Simulation summary

We ran r²SCAN ΔSCF on r²SCAN+rVV10 geometries on a Cl atom (in Cl3H2HfO3Si; bonded to Hf; one of 3 alike) of the adsorbed product of the step Si-O-H* + HfCl4 → Si-O-HfCl3* + HCl (earlier: SiCl4 binds at O-H and loses Cl as HCl, then H2O replaces the grafted group's Cl with OH, releasing HCl (three times)) on α-cristobalite SiO2(101) with 4.9 single silanols per nm² (coverage 0.61 per nm²) (remark: not checked against measurements; the product may have lower forms) and found that its Cl 2p3/2 core-level shift with respect to Hf-bound Cl in gaseous HfCl<sub>4</sub> is -1.59 eV, its initial-state component of the Cl 2p3/2 binding energy shift with respect to Cl bound to Hf in gaseous HfCl<sub>4</sub> is -1.01 eV and its Cl 2p3/2 core-level shift minus its initial-state part, relative to Cl bonded to Hf in gas-phase HfCl<sub>4</sub> is -0.58 eV.

When a Cl atom (bonded to 3 W of the surface; one of 2 alike) of reacted WCl5 (split into Cl3W (on W) and 2 × Cl (on W)) on adsorbate-free W(110) (0.88 nm⁻² coverage) is calculated with RPBE ΔSCF on r²SCAN+rVV10 geometries (remark: not checked against measurements; other products may be lower), the Cl 2p3/2 binding energy plus the adsorbate-free surface's work function minus the 2p3/2 binding energy of Cl bonded to H in gaseous HCl is -3.16 eV.

When a Cl atom (bonded to Si, and to Hf of the surface; Cl-Si 2.26 Å, Cl-surface Hf 2.70 Å) of intact adsorbed SiCl4 on surface-hydroxylated m-HfO<sub>2</sub>(-111) (2.3 OH_t and 2.3 OH_br per nm²) (0.76 nm⁻² coverage) is calculated with HSE06 ΔSCF on r²SCAN+rVV10 geometries (remark: not checked against measurements; at best metastable, as a reacted form is lower), the Cl 2p3/2 core-level shift with respect to Si-bound Cl in gaseous SiCl<sub>4</sub> is -2.56 eV.

When a Cl atom (bonded to Zr, and to Al of the surface; one of 4 alike) of intact adsorbed ZrCl4 on bare AlN(10-10) (coverage 1.08 per nm²) is calculated with PBEsol ΔSCF on r²SCAN+rVV10 geometries (remark: not checked against measurements), the Cl 2p3/2 core-level shift with respect to Zr-bound Cl in gaseous ZrCl<sub>4</sub> is -1.61 eV.

We ran HSE06 ΔSCF on r²SCAN+rVV10 geometries on a Cl atom (in Cl2H2NSi; bonded to Si; one of 2 alike) of the adsorbed product of the step N-SiCl3* + NH3 → N-SiCl2(NH2)* + HCl (earlier: SiCl4 binds at N-H and loses Cl as HCl) on NH<sub>2</sub>/NH-terminated β-Si<sub>3</sub>N<sub>4</sub>(0001) with 6.0 NH<sub>2</sub> nm⁻² and 6.0 NH nm⁻² (0.67 nm⁻² coverage) (remark: not checked against measurements; the product may have lower forms) and found that its Cl 2p3/2 core-level shift with respect to Si-bound Cl in gaseous SiCl<sub>4</sub> is -2.87 eV.

When a Cl atom (bonded to Si, and to Ru of the surface) of intact adsorbed SiH3Cl on Ru(0001), with a quarter layer of O in hcp hollows (2×2) (coverage 0.99 per nm²) is calculated with RPBE ΔSCF on r²SCAN+rVV10 geometries (remark: not checked against measurements; at best metastable, as a reacted form is lower), the Cl 2p3/2 binding energy plus the adsorbate-free surface's work function minus the 2p3/2 binding energy of Cl bonded to Si in gaseous SiH<sub>3</sub>Cl is -1.21 eV.

When a Cl atom (bonded to Si, and to Mg of the surface; Cl-Si 2.13 Å, Cl-surface Mg 2.74 Å) of intact adsorbed Si2Cl6 on bare MgO(100) (coverage 0.71 per nm²) is calculated with PBEsol ΔSCF on r²SCAN+rVV10 geometries (remark: not checked against measurements; a bond of the surface opens), the Cl 2p3/2 core-level shift with respect to Si-bound Cl in gaseous Si<sub>2</sub>Cl<sub>6</sub> is -2.38 eV.

We ran RPBE ΔSCF on r²SCAN+rVV10 geometries on a Cl atom (bonded to Si; one of 2 alike) of intact adsorbed Si2Cl6 on adsorbate-free Rh(111) (1.01 nm⁻² coverage) (remark: not checked against measurements; at best metastable, as a reacted form is lower; a charge-transfer final state, so the main line may lie higher) and found that its Cl 2p3/2 binding energy plus the adsorbate-free surface's work function minus the 2p3/2 binding energy of Cl bonded to Si in gaseous Si<sub>2</sub>Cl<sub>6</sub> is -1.65 eV.

When a Cl atom (bonded to H, and to Al of the surface; donating an H bond to F) of intact adsorbed HCl on amorphous Al2O3 with 7.2 F per nm² (coverage 0.90 per nm²) is calculated with PBEsol ΔSCF on r²SCAN+rVV10 geometries (remark: not checked against measurements; one small patch, and a learned potential made the glass; the surface is metastable, as it has a lower form; a bond of the surface opens), the Cl 2p3/2 core-level shift with respect to H-bound Cl in gaseous HCl is -0.38 eV.

We ran PBEsol ΔSCF on r²SCAN+rVV10 geometries on a Cl atom (bonded to Mo, and to 2 Co of the surface) of intact adsorbed MoO2Cl2 on bare Co(0001) (coverage 1.19 per nm²) (remark: not checked against measurements; partly dissociated, with a bond stretched by over 18%; at best metastable, as a reacted form is lower) and found that its Cl 2p3/2 binding energy plus the adsorbate-free surface's work function minus the 2p3/2 binding energy of Cl bonded to Mo in gaseous MoO<sub>2</sub>Cl<sub>2</sub> is -2.72 eV.

When a Cl atom (bonded to Zr; one of 2 alike) of intact adsorbed ZrCl4 on bare CoSi2(111), ending in a Si-Co-Si trilayer (coverage 0.91 per nm²) is calculated with RPBE ΔSCF on r²SCAN+rVV10 geometries (remark: not checked against measurements; at best metastable, as a reacted form is lower), the Cl 2p3/2 binding energy plus the adsorbate-free surface's work function minus the 2p3/2 binding energy of Cl bonded to Zr in gaseous ZrCl<sub>4</sub> is -2.70 eV.

We ran PBEsol ΔSCF on r²SCAN+rVV10 geometries on a Cl atom (bonded to Si of the surface; one of 3 alike) of reacted PCl3 (split into P (on Si) and 3 × Cl (on Si)) on bare Si(100) slab with p(2×2) dimer buckling (0.85 nm⁻² coverage) (remark: not checked against measurements; other products may be lower) and found that its Cl 2p3/2 core-level shift with respect to P-bound Cl in gaseous PCl<sub>3</sub> is -2.42 eV.

When a Cl atom (bonded to Si, and to Zn of the surface) of intact adsorbed SiMe3Cl on bare amorphous InGaZnO4 (coverage 0.86 per nm²) is calculated with HSE06 ΔSCF on r²SCAN+rVV10 geometries (remark: not checked against measurements; one small patch, and a learned potential made the glass; at best metastable, as a reacted form is lower), the Cl 2p3/2 binding energy shift relative to Cl bonded to Si in gas-phase trimethylchlorosilane is 0.94 eV.

We ran PBEsol ΔSCF on r²SCAN+rVV10 geometries on a Cl atom (bonded to Si; one of 3 alike) of intact adsorbed SiCl4 on Ir(111), with a quarter layer of O in fcc hollows (2×2) (coverage 0.98 per nm²) (remark: not checked against measurements; at best metastable, as a reacted form is lower) and found that its Cl 2p3/2 binding energy plus the adsorbate-free surface's work function minus the 2p3/2 binding energy of Cl bonded to Si in gaseous SiCl<sub>4</sub> is -0.94 eV.

We ran r²SCAN ΔSCF on r²SCAN+rVV10 geometries on a Cl atom (in Cl4W; bonded to W, and to 3 Mo of the surface) of the adsorbed product of the step WCl5 → WCl4* + Cl* on bare Mo(110) (coverage 0.89 per nm²) (remark: not checked against measurements; the product may have lower forms) and found that its Cl 2p3/2 binding energy plus the adsorbate-free surface's work function minus the 2p3/2 binding energy of Cl bonded to H in gaseous HCl is -3.24 eV, its initial-state term of ΔE<sub>B</sub>(Cl 2p3/2) relative to Cl attached to H in HCl gas, after adding the work function Φ of the adsorbate-free surface is 1.10 eV and its final-state effect on the Cl 2p3/2 core-electron binding energy shift from Cl bonded to H in gaseous HCl, with energy scales aligned by adding the adsorbate-free surface's work function is -4.34 eV.

When a Cl atom (bonded to Ti, and to Ni of the surface) of intact adsorbed TiCl4 on pristine NiSi(010) in the Pnma setting with b as the smallest lattice parameter (0.89 nm⁻² coverage) is calculated with r²SCAN ΔSCF on r²SCAN+rVV10 geometries (remark: not checked against measurements; the thin slab distorts; the surface is metastable, as it has a lower form; may be in another magnetic state; at best metastable, as a reacted form is lower), the Cl 2p3/2 binding energy plus the adsorbate-free surface's work function minus the 2p3/2 binding energy of Cl bonded to Ti in gaseous TiCl<sub>4</sub> is -3.00 eV, the initial-state term of ΔE<sub>B</sub>(Cl 2p3/2) relative to Cl attached to Ti in TiCl<sub>4</sub> gas, after adding the work function Φ of the adsorbate-free surface is -0.26 eV and the final-state effect on the Cl 2p3/2 core-electron binding energy shift from Cl bonded to Ti in gaseous TiCl<sub>4</sub>, with energy scales aligned by adding the adsorbate-free surface's work function is -2.74 eV.

When a Cl atom (in ClH2Si; bonded to Si, and to Al of the surface) of reacted SiH2Cl2 (split into ClH2Si (on Al) and Cl (on Al)) on bare Al(111) (coverage 0.91 per nm²) is calculated with r²SCAN ΔSCF on r²SCAN+rVV10 geometries (remark: not checked against measurements; other products may be lower), the Cl 2p3/2 binding energy plus the adsorbate-free surface's work function minus the 2p3/2 binding energy of Cl bonded to Si in gaseous SiH<sub>2</sub>Cl<sub>2</sub> is -3.01 eV, the initial-state term of ΔE<sub>B</sub>(Cl 2p3/2) relative to Cl attached to Si in SiH<sub>2</sub>Cl<sub>2</sub> gas, after adding the work function Φ of the adsorbate-free surface is -0.17 eV and the final-state effect on the Cl 2p3/2 core-electron binding energy shift from Cl bonded to Si in gaseous SiH<sub>2</sub>Cl<sub>2</sub>, with energy scales aligned by adding the adsorbate-free surface's work function is -2.84 eV.

When a Cl atom (bonded to Si, and to Ti of the surface; one of 2 alike) of intact adsorbed SiCl4 on pristine C54 TiSi<sub>2</sub>(001) (0.64 nm⁻² coverage) is calculated with RPBE ΔSCF on r²SCAN+rVV10 geometries (remark: not checked against measurements; the thin slab distorts; the surface is metastable, as it has a lower form; at best metastable, as a reacted form is lower), the Cl 2p3/2 binding energy plus the adsorbate-free surface's work function minus the 2p3/2 binding energy of Cl bonded to Si in gaseous SiCl<sub>4</sub> is -2.08 eV.

We ran r²SCAN ΔSCF on r²SCAN+rVV10 geometries on a Cl atom (bonded to 3 Zn of the surface) of reacted MoO2Cl2 (split into ClMoO2 (on F, O and Zn) and Cl (on Zn)) on fluorinated wurtzite ZnO(10-10), with 11.9 F per nm² (coverage 0.75 per nm²) (remark: not checked against measurements; the surface is metastable, as it has a lower form; other products may be lower) and found that its Cl 2p3/2 core-level shift with respect to Mo-bound Cl in gaseous MoO<sub>2</sub>Cl<sub>2</sub> is -0.58 eV, its initial-state component of the Cl 2p3/2 binding energy shift with respect to Cl bound to Mo in gaseous MoO<sub>2</sub>Cl<sub>2</sub> is 0.79 eV and its Cl 2p3/2 core-level shift minus its initial-state part, relative to Cl bonded to Mo in gas-phase MoO<sub>2</sub>Cl<sub>2</sub> is -1.37 eV.

We ran r²SCAN ΔSCF on r²SCAN+rVV10 geometries on a Cl atom (bonded to Al; accepting an H bond from O; one of 3 alike) of intact adsorbed AlCl3 on OH-terminated 4H-SiC(0001) (one OH per surface Si atom) (1.02 nm⁻² coverage) (remark: not checked against measurements; an idealized termination) and found that its Cl 2p3/2 core-level shift with respect to Al-bound Cl in gaseous AlCl<sub>3</sub> is -3.62 eV, its initial-state component of the Cl 2p3/2 binding energy shift with respect to Cl bound to Al in gaseous AlCl<sub>3</sub> is -2.24 eV and its Cl 2p3/2 core-level shift minus its initial-state part, relative to Cl bonded to Al in gas-phase AlCl<sub>3</sub> is -1.38 eV.

We ran r²SCAN ΔSCF on r²SCAN+rVV10 geometries on a Cl atom (in ClMoO2; bonded to Mo) of the adsorbed product of the step O-H* + MoO2Cl2 → O-MoO2Cl* + HCl on hydroxylated rutile SnO2(110), with 4.7 terminal OH and 4.7 bridging OH per nm² (0.78 nm⁻² coverage) (remark: not checked against measurements; the product may have lower forms) and found that its Cl 2p3/2 core-level shift with respect to Mo-bound Cl in gaseous MoO<sub>2</sub>Cl<sub>2</sub> is -2.27 eV, its initial-state component of the Cl 2p3/2 binding energy shift with respect to Cl bound to Mo in gaseous MoO<sub>2</sub>Cl<sub>2</sub> is -1.28 eV and its Cl 2p3/2 core-level shift minus its initial-state part, relative to Cl bonded to Mo in gas-phase MoO<sub>2</sub>Cl<sub>2</sub> is -0.99 eV.

When a Cl atom (in Cl3Hf; bonded to Hf, and to Pt of the surface) of the adsorbed product of the step HfCl4 → HfCl3* + Cl* on adsorbate-free Pt(111) (0.94 nm⁻² coverage) is calculated with RPBE ΔSCF on r²SCAN+rVV10 geometries (remark: not checked against measurements; the program warned about the relaxation's electronic state; the product may have lower forms), the Cl 2p3/2 binding energy plus the adsorbate-free surface's work function minus the 2p3/2 binding energy of Cl bonded to Hf in gaseous HfCl<sub>4</sub> is -2.44 eV.